First-principles data

H-saturated Si(001)-(2×1) surface, reaction GeCl2(g) + H* → GeHCl2* (insertion in a surface bond) at a surface Si atom, 2.36 nm² surface cell by transition-state theory on HSE06-D3(BJ)//r2SCAN+rVV10 with a CCSD(T) cluster correction (remark: not checked against measurements) → log10 of the gas-surface reaction rate per available site (s⁻¹) at a reactant partial pressure of 1 Torr and 400 °C -3.9, log10 of the gas-surface reaction rate per available site (s⁻¹) at a reactant partial pressure of 1 Torr and 600 °C -2.6, log10 of the gas-surface reaction rate per available site (s⁻¹) at a reactant partial pressure of 1 Torr and 800 °C -1.8, log10 of the gas-surface reaction rate per available site (s⁻¹) at a reactant partial pressure of 1 Torr and 1000 °C -1.2, decadic logarithm of the unimolecular rate constant (s⁻¹) for reaction of the adsorbed complex at 400 °C 3.5, decadic logarithm of the unimolecular rate constant (s⁻¹) for reaction of the adsorbed complex at 600 °C 5.6
hydroxylated (101) surface of α-cristobalite SiO₂, 4.9 OH nm⁻², all single silanols, reaction O-SiH(NMe2)2* + H2O → O-SiH(NMe2)(OH)* + HNMe2 (co-reactant's ligand exchange; following O-H* + SiH(NMe2)3 → O-SiH(NMe2)2* + HNMe2; the grafted Si is bonded to one O of the surface), surface cell area 1.63 nm² by transition-state theory on RPBE//r2SCAN+rVV10 (remark: r2SCAN+rVV10 missed its lab check on barriers; a higher saddle may lie on the way) → log10 of the rate in s⁻¹ per unoccupied site for gas-phase reactant at 1 Torr crossing the barrier at 100 °C -13.1, log10 of the rate in s⁻¹ per unoccupied site for gas-phase reactant at 1 Torr crossing the barrier at 200 °C -10.2, log10 of the rate in s⁻¹ per unoccupied site for gas-phase reactant at 1 Torr crossing the barrier at 300 °C -8.3, log10 of the rate in s⁻¹ per unoccupied site for gas-phase reactant at 1 Torr crossing the barrier at 400 °C -6.9